DFT results

compound  symmetry  case  method  N↑ − N↓ in the atom's Voronoi cell [electrons]
diamond cubic Si  Fd-3m  B on Si's site next to interstitial Mn, charge +1, spin 5/2, about C3v symmetry, nucleus: Si with 4 Si at 2.36 to 2.42 Å and 1 Mn at 2.82 Å, 2.82 Å from the atom with the most spin, mean of 3 alike  DD-PBE0 on HSE06 geometries  0.046